r2SCAN, intrinsic part, bands filled at 300 K run on rhombohedral Hf2Mo3Si (R-3m) finished: spin Hall conductivity in r2SCAN = -121 ħ/e S/cm, spin Hall conductivity in r2SCAN with the spin along its own flow = 343 ħ/e S/cm
r2SCAN, intrinsic part, bands filled at 300 K run on Li2NiOsIr4 (Pmm2) finished: spin Hall conductivity in r2SCAN = 292 ħ/e S/cm, spin Hall conductivity in r2SCAN with the spin along its own flow = 271 ħ/e S/cm